Computed values

monoclinic K$_{2}$BiSbTe$_{4}$ (C2/m, monoclinic), (010)-oriented surface, 4.5 Å film / SevenNet-l3i5 (machine-learned potential) / surface energy per unit area: 0.11 J/m2
tetragonal CaPd$_{2}$Si$_{2}$ (I4/mmm, tetragonal), (100)-oriented surface, 4.2 Å film / PBEsol / work function: 4.10 eV